Calculated properties

Crystal	Space group	System	Method	Result
diamond (C)	-	substitutional In (In_{C})	HSE06	distance between In and its nearest neighbor C in the +1 charge state 1.89 Å; displacement of In from the lattice site in charge state +1 0.02 Å; distance between In and its nearest neighbor C in the 0 charge state 1.88 Å; displacement of In from the lattice site in charge state 0 0.02 Å; distance between In and its nearest neighbor C in the -1 charge state 1.89 Å; displacement of In from the lattice site in charge state -1 0.01 Å
3C-SiC	F-43m	In on Si's site	HSE06	distance between In and its nearest neighbor C in the 0 charge state 2.10 Å; displacement of In from the lattice site in charge state 0 0.03 Å; distance between In and its nearest neighbor C in the -1 charge state 2.12 Å; displacement of In from the lattice site in charge state -1 0.00 Å